Q: What does SevenNet-0 (machine-learned potential) give for RbTiSe2 [C2/c] (remark: without LO-TO splitting)?
A: The highest zone-center phonon frequency is 316 cm⁻¹.

Q: What does SOGGA give for neutral interstitial oxygen (O(i)) in Ga5N4As [#160] (30-atom simulation cell)?
A: The density of states within about 0.4 eV of the Fermi level is 0.055 states/eV per atom.

Q: What does r2SCAN give for cadmium substituting for zinc (Cd(Zn)) in intermetallic LaPd4ZnAl2 [#166] (site fraction 1/4)?
A: The substitution energy is 0.93 eV.

Task: estimate the MS-PBEl result for intermetallic Nb4CoPtAl6 [#164] (remark: doubtful: it includes the strain energy of another functional's geometry).
Answer: energy of mixing from Nb2CoAl3 and Nb2PtAl3 in the P63/mmc structure -1.912 meV/atom